| compound | symmetry | case | functional | remark | result |
|---|---|---|---|---|---|
| indium thiobromide | P3m1, no. 156 | - | HSE06+D3(BJ) | doubtful: it includes the strain energy of another functional's geometry | formation energy -0.96 eV per atom |
| Sn$_{3}$Ir$_{3}$Ru$_{3}$In$_{2}$Mg | Imm2, no. 44 | - | r2SCAN meta-GGA | - | mean distance from In to its 8 nearest neighbours 2.758 Å |
| Sn$_{2}$AgAs$_{3}$ | Cc, no. 9 | - | PET-OMat-S (machine-learned potential) | - | formation energy -0.02 eV per atom |
| TaLaBa$_{2}$O$_{6}$ | C2/m, no. 12 | - | mBJ | - | theoretical smallest direct gap 5.011 eV |
| In$_{2}$CuAgAu$_{2}$ | C2, no. 5 | - | GGA-PBEsol | - | density of states within about 0.2 eV of the Fermi level 0.253 states/eV per atom; Drude plasma energy (mean over directions) 6.314 eV; resistivity times mean free path, ρλ (mean over directions) 13.46 10⁻¹⁶ Ω m² |
| V5Mo2 | I4/mmm | at 10 GPa | HSE03 | - | theoretical band gap 0.00 eV |
| SnZr$_{2}$GeO$_{8}$ | Cmmm, no. 65 | - | rSCAN | - | mean electron effective mass 0.40 electron masses |
| tin(IV) selenide | P6$_{3}$/mmc, no. 194 | - | HLE17 | - | density of states within about 0.2 eV of the Fermi level 0.434 states/eV per atom |